formula, case, theory, remark, result
N2H4 adsorption complex on Si0.5Ge0.5(100)-(2x1) at an chlorine coverage of one atom per dimer atom, "coverage 0.82 per nm², intact", r2SCAN+rVV10, one random arrangement of the alloy, net Bader charge on the adsorbate 0.04 e; vacuum level shift on adsorption -0.40 eV
low-density a-InGaZnO4 (ρ = 5.53 g/cm³), "H atom (of a hydroxyl; nearest O at 0.982 and 1.89 Å; its O has In at 2.13 Å (which has 5 O), In at 2.16 Å (6 O)) at interstitial H (charge -1; as a hydroxyl; nearest metals Zn at 2.3 Å, In at 2.5 Å, In at 2.6 Å, In at 3.0 Å and Ga at 3.5 Å)", r2SCAN, "such values missed their lab check, which had only other elements; a learned potential made the glass; metals trap two of the electrons, and in HSE06 such forms are almost never as stable as charge +1; includes a lasting rearrangement of the glass", quadrupole coupling C_Q of ²H 0.241 MHz; field-gradient asymmetry η 0.03
gas-phase dissociative attachment (e + Rh(CO)(PF3) → PF3⁻ + Rh(CO)), -, r2SCAN-D4//ωB97X-D3(BJ), not checked against measurements, thermochemical threshold energy at 0 K 2.00 eV
La2O3 in the amorphous state, "reaction La-O + HF → La-F + H-O of one molecule with one La-O bond, at one 2.39 Å bond picked as typical, with the attacked La bonded to 6 O, and the leaving O to 4 La at angles of 91°, 99° and 159° to the bond", PBE0-D3(BJ) on r2SCAN+rVV10 geometries, the same calculation in r2SCAN+rVV10 missed its lab check on reaction energies; a learned potential made the glass; other bonds change too; the search is unsure in glasses with a metal; the molecule falls apart with no barrier; the attacked bond doesn't fully break, "reaction energy (from the free gas and the empty glass, negative if favourable) -1.41 eV"